Simulation summary

Calculations on the band of the bend of OH bonded to Hf and Si (one mode per cell) at the reacting site after the step Hf-O-H* + ZnEt2 → Hf-O-ZnEt* + C2H6 (earlier: HfCl4 binds at O-H and loses Cl as HCl, then H2O replaces the grafted group's Cl with OH, releasing HCl (three times)) on alpha-cristobalite SiO2 (101) surface carrying 4.9 × 10¹⁴ single silanols/cm² (1.6 nm² cell) with PBEsol (remark: not checked against measurements; another conformer than in r2SCAN+rVV10; the product may have lower forms; rough, from few k-points) yield an IR intensity per cell summed over both in-plane directions of 150 km/mol. With rev-vdW-DF2, we obtain for the band of the bend of NH bonded to two Si (one mode per cell) at the reacting site after the step N-H* + N-HfCl3* → (N)2HfCl2* + HCl (earlier: HfCl4 binds at N-H and loses Cl as HCl) on (0001)-oriented β-Si3N4 with 6.0 NH2 and 6.0 NH surface species per nm² (1.5 nm² cell) (remark: not checked against measurements; the product may have lower forms) an IR band intensity per simulation cell (electric field along the surface normal) of 5.1 km/mol. With r2SCAN+rVV10, we obtain for the band of the antisymmetric C-H stretch of CH3 bonded to O (2 modes per cell) at the reacting site before the step OMe* → O* + CH3* (earlier: OMe is adsorbed alone) on clean (110) surface of molybdenum (1.1 nm² cell) (remark: not checked against measurements) an IR band intensity per simulation cell (electric field along the surface normal) of 0.1 km/mol. With PBEsol, we obtain for the band of the antisymmetric C-H stretch of CH3 bonded to N (the higher in wavenumber of 2 such; 2 modes per cell) at the reacting site after the step SiMe3(NMe2) → SiMe3* + NMe2* on Ga2O3(010) (β phase, clean surface) (1.4 nm² cell) (remark: not checked against measurements; the product may have lower forms; rough, from few k-points) an IR intensity per cell summed over both in-plane directions of 80 km/mol. Calculations on the band of the bend of OH bonded to Ge (the higher in wavenumber of 2 such; 2 modes per cell) at the reacting site after the step O-H* + SiMe3(NMe2) → O-SiMe3* + HNMe2 on Ge(100)-(2×1) surface made up of H–Ge–Ge–OH dimers with all OH groups on one side of the row (1.3 nm² cell) with r2SCAN+rVV10 (remark: not checked against measurements; the product may have lower forms) yield an IR band intensity per simulation cell (electric field along the surface normal) of 92 km/mol. With r2SCAN+rVV10, we obtain for the band of the rock of CH3 bonded to N (the 3rd highest in wavenumber of 3 such; one mode per cell) at the reacting site before the step NMe2* + H* → HNMe2 (earlier: HNMe2 dissociates at a bond to H) on clean (111) surface of iridium (1.0 nm² cell) (remark: not checked against measurements) an IR band intensity per simulation cell (electric field along the surface normal) of 0.0 km/mol. With r2SCAN+rVV10, we obtain for the band of the symmetric N-H stretch of NH2 bonded to N and Ru (one mode per cell) at the reacting site after the step N2H4 → NHNH2* + H* (N2H4 dissociates at a bond to H) on clean (0001) surface of ruthenium (1.0 nm² cell) (remark: not checked against measurements; the product may have lower forms) an IR band intensity per simulation cell (electric field along the surface normal) of 0.6 km/mol. Calculations on the band of the Si-Cl stretch of Cl bonded to Si (one mode per cell) at the reacting site after the step SiHCl3(g) → SiHCl2* + Cl* (at two neighbouring top atoms (bare Si and bare Si)) on otherwise H-terminated Si(111) (1.2 nm² cell) with r2SCAN+rVV10 (remark: not checked against measurements; the product may have lower forms) yield an IR band intensity per simulation cell (electric field along the surface normal) of 7.6 km/mol. With r2SCAN+rVV10, we obtain for the band of the N-H stretch of NH bonded to three Ti (7 modes per cell) at the reacting site before the step N-H* + MoO2Cl2 → N-MoO2Cl* + HCl on TiN(111), with a full layer of NH in the places of the next N (0.9 nm² cell) (remark: not checked against measurements; an idealized termination) an IR band intensity per simulation cell (electric field along the surface normal) of 3.3 km/mol. Calculations on the band of the W-O stretch of O bonded to Ga and W (mixed with the Ga-O stretch of O bonded to Ga and W; one mode per cell) at the reacting site before the step O-H* + O-WF5* → (O)2WF4* + HF (earlier: WF6 binds at O-H and loses F as HF) on amorphous InGaZnO4 slab bearing 6.9 OH per square nanometer of surface (1.2 nm² cell) with PBEsol (remark: not checked against measurements; one small patch, and a learned potential made the glass) yield an IR band intensity per simulation cell (electric field along the surface normal) of 25 km/mol. Calculations on the band of the antisymmetric Mo-O stretch of O bonded to Mo (mixed with the Si-O stretch of O bonded to Mo and Si; one mode per cell) at the reacting site after the step O-H* + MoO2Cl2 → O-MoO2Cl* + HCl on 4H-SiC(0001), with one OH on each top Si atom (1.0 nm² cell) with r2SCAN+rVV10 (remark: not checked against measurements; an idealized termination; the product may have lower forms) yield an IR band intensity per simulation cell (electric field along the surface normal) of 100 km/mol. With PBEsol, we obtain for the band of the S-H stretch of weakly hydrogen-bonded SH bonded to three Zn (one mode per cell) at the reacting site after the step S-H* + HfCl4 → S-HfCl3* + HCl on zinc-blende ZnS(110) with 1 ML of H2S (one per surface Zn), one-third dissociated into SH and H (1.2 nm² cell) (remark: not checked against measurements; the product may have lower forms; rough, from few k-points) an IR intensity per cell summed over both in-plane directions of 1800 km/mol. With rev-vdW-DF2, we obtain for the band of the rock of CH3 bonded to N (the 2nd highest in wavenumber of 4 such; one mode per cell) at the reacting site after the step SiMe3(NMe2) → SiMe3* + NMe2* on clean (100) surface of copper (1.0 nm² cell) (remark: not checked against measurements; the product may have lower forms) an IR band intensity per simulation cell (electric field along the surface normal) of 0.0 km/mol. Calculations on the band of the antisymmetric Si-C stretch of CH3 bonded to Si (mixed with the rock of CH3 bonded to Si; 2 modes per cell) at the reacting site after the step O-H* + SiMe3(NMe2) → O-SiMe3* + HNMe2 on GaAs(110) surface with each top-layer Ga capped by one OH and each top-layer As by one H (1.4 nm² cell) with PBEsol (remark: not checked against measurements; the product may have lower forms; rough, from few k-points) yield an IR intensity per cell summed over both in-plane directions of 2.4 km/mol. With PBEsol, we obtain for the band of the rock of CH3 bonded to Si (mixed with the antisymmetric Si-C stretch of CH3 bonded to Si; the 2nd highest in wavenumber of 3 such; 2 modes per cell) at the reacting site after the step SiMe3Cl → SiMe3* + Cl* on adsorbate-free monoclinic HfO2(-111) (1.3 nm² cell) (remark: not checked against measurements; the product may have lower forms; rough, from few k-points) an IR intensity per cell summed over both in-plane directions of 93 km/mol. With r2SCAN+rVV10, we obtain for the band of the symmetric Mo-F stretch of F bonded to Co and Mo (one mode per cell) at the reacting site after the step MoF6 → MoF5* + F* on bare Co(0001) (0.8 nm² cell) (remark: not checked against measurements; the product may have lower forms) an IR band intensity per simulation cell (electric field along the surface normal) of 28 km/mol.